Calculated properties

HSE06 + transition-state theory with r²SCAN prefactors predicts that missing oxygen atom in amorphous In-Ga-Zn oxide with In, Ga and Zn in the atomic ratio 1:1:2 (162-atom sample no. 5) (remark: a learned potential made the glass; not checked against measurements) has a log10 of the defect diffusion coefficient in cm²/s at 100 °C, with the Fermi level at the CBM and trapping at charge 0 of -21.8, a log10 of the defect diffusion coefficient in cm²/s at 200 °C, with the Fermi level at the CBM and trapping at charge 0 of -17.1, a log10 of the defect diffusion coefficient in cm²/s at 300 °C, with the Fermi level at the CBM and trapping at charge 0 of -14.1 and a log10 of the defect diffusion coefficient in cm²/s at 400 °C, with the Fermi level at the CBM and trapping at charge 0 of -12.0.

HISS + transition-state theory with r²SCAN prefactors predicts that interstitial hydrogen in amorphous indium gallium zinc oxide (In:Ga:Zn = 1:4:1) (174-atom sample no. 6) (remark: a learned potential made the glass; the activation energy is too high, to judge by measurements) has a lg(D / cm² s⁻¹) at 100 °C for q = +1 of -21.7, a lg(D / cm² s⁻¹) at 200 °C for q = +1 of -17.3, a lg(D / cm² s⁻¹) at 300 °C for q = +1 of -14.5 and a lg(D / cm² s⁻¹) at 400 °C for q = +1 of -12.5.